First-principles data

ScInN2 (space group R-3m) was studied in PBE, where its directionally averaged hole effective mass (harmonic mean) equals 0.421 m_e, its G_VRH equals 111.1 GPa, its isotropic Young's modulus in the Voigt–Reuss–Hill (VRH) scheme equals 276.4 GPa, its elastic stiffness constant C11 equals 354.1 GPa and its elastic stiffness constant C12 equals 102.5 GPa.

spinel nickel cobalt oxide (space group Fd-3m) was studied in PBE, where its magnetic moment equals 0.29 μB per atom. In experiments on it, the saturation moment per atom is 0.214 μB (spinel).

BaCu2PBr (space group I4mm) was studied in PBE+D4 (remark: doubtful: it includes the strain energy of another functional's geometry), where its formation energy per atom equals -0.74 eV atom⁻¹.

Within optB88-vdW, Ba2SrTi3O9 (space group P4mm) (-1.5% biaxial strain in the (100) plane) is found to have a calculated minimum vertical band gap of 2.184 eV.

Within PBE0@PBE, SiGeO4 (space group P1) (under an applied pressure of 4 GPa) is found to have a calculated minimum vertical band gap of 7.032 eV.

NbAg (space group P4/mmm) ((001) in-plane biaxial strain of -1.5%) was studied in PBEsol, where its atomic volume equals 16.6 Å³/atom.

CdMn2SiO6 (space group P-3m1) was studied in PBEsol (remark: not the ground state), where its a-axis length equals 3.442 Å, its lattice parameter c equals 10.56 Å, its calculated density equals 5.309 g/cc and its mean nearest-neighbour distance equals 1.882 Å.

CdZn2S3 (space group P63mc) was studied in PBEsol, where its incompressibility equals 70 GPa.